DFT results

At the transition-state theory on rev-vdW-DF2//r²SCAN+rVV10 (no better than guessing on published processes) level, the initial uptake of MoO2Br2 with no inhibitor on adsorbate-free Mo(110) paired with hydroxylated monoclinic-phase ZrO2(-111) bearing 4.5 bridging OH per square nanometre (precursor pressure of 10 Pa) (remark: this method missed its lab check on sticking probabilities; first steps on ideal surfaces, not a film's selectivity; this approach missed its lab check on selectivity; uptake on Mo(110) may be too high; uptake on ZrO2 may be too high) shows a log10 of the uptake selectivity for Mo(110) over ZrO2 (ratio of rates) at 250 °C of 0.0, a log10 of the uptake selectivity for Mo(110) over ZrO2 (ratio of rates) at 400 °C of 0.0 and a log10 of the uptake selectivity for Mo(110) over ZrO2 (ratio of rates) at 550 °C of 0.0.